Computed values

| formula | space group | system | theory | remark | result |
|---|---|---|---|---|---|
| RbAlPH | P63mc | (11-20) surface, 4.0 Å film | HSE | - | distance between the top and bottom atomic planes of the slab 2.926 Å; minimum interatomic distance 1.634 Å |
| KHO | P21/c | (010) surface, 9.8 Å film | r²SCAN | - | distance between the top and bottom atomic planes of the slab 9.201 Å; minimum interatomic distance 0.962 Å |
| K₂PdNiH₆ | P3̄m1 | (112̄0) facet, film thickness 5.6 Å | r²SCAN | - | distance between the top and bottom atomic planes of the slab 4.129 Å; minimum interatomic distance 1.567 Å |
| Cs₃H₂F | Immm | (0 0 1) facet, film thickness 19.6 Å | HSE | - | distance between the top and bottom atomic planes of the slab 17.46 Å; minimum interatomic distance 2.933 Å |
| KHSe₃ | P1̄ | (0 0 1) facet, film thickness 6.3 Å | GGA-PBEsol | - | distance between the top and bottom atomic planes of the slab 5.344 Å; minimum interatomic distance 1.488 Å |
| AgCuAl₄ | P3m1 | (112̄0) facet, film thickness 5.7 Å | r²SCAN | - | distance between the top and bottom atomic planes of the slab 4.299 Å; minimum interatomic distance 2.410 Å |
| CaRhGa3 | I4mm | (100) surface, 12.6 Å film | r²SCAN | doubtful: the cell's symmetry or starting geometry may have kept it from a lower structure | distance between the top and bottom atomic planes of the slab 12.24 Å |
| HfOsAs | P6̄2m | (101̄0) facet, film thickness 22.5 Å | GGA-PBEsol | - | distance between the top and bottom atomic planes of the slab 21.20 Å; minimum interatomic distance 2.436 Å |
| Cs₂PbSbH | P2₁/m | (0 1 0) facet, film thickness 7.0 Å | r²SCAN | - | distance between the top and bottom atomic planes of the slab 5.323 Å; minimum interatomic distance 1.913 Å |
| TlZnCl₃ | C2/m | (0 0 1) facet, film thickness 14.6 Å | HSE | doubtful: the cell may not be fully relaxed | distance between the top and bottom atomic planes of the slab 12.52 Å |
| W₃Mo | P4/nmm | (1 0 0) facet, film thickness 7.9 Å | r²SCAN | doubtful: the cells may differ in a second way, such as a distortion that only some of them made, so their differences needn't come from the stated change | distance between the top and bottom atomic planes of the slab 6.119 Å; minimum interatomic distance 2.566 Å |
| ZrNiSi | P63mc | (11-20) surface, 6.0 Å film | GGA-PBEsol | - | distance between the top and bottom atomic planes of the slab 4.096 Å |
| BaIr | P6₃/mmc | (101̄0) facet, film thickness 11.3 Å | r²SCAN | doubtful: the cells may differ in a second way, such as a distortion that only some of them made, so their differences needn't come from the stated change | distance between the top and bottom atomic planes of the slab 11.12 Å |
| Cu₂O (dicopper oxide) | P4₃2₁2 | (1 0 0) facet, film thickness 3.7 Å | r²SCAN | doubtful: a label or description may not fit the structure that was computed | distance between the top and bottom atomic planes of the slab 4.550 Å |
| Ca₄Se₃ | R3̄m | (101̄1) facet, film thickness 10.6 Å | r²SCAN | doubtful: the cells may differ in a second way, such as a distortion that only some of them made, so their differences needn't come from the stated change | distance between the top and bottom atomic planes of the slab 10.24 Å |
| Cs₃CoH₆ | Fm3̄m | (1 1 0) facet, film thickness 9.3 Å | HSE | - | distance between the top and bottom atomic planes of the slab 8.328 Å; minimum interatomic distance 1.546 Å |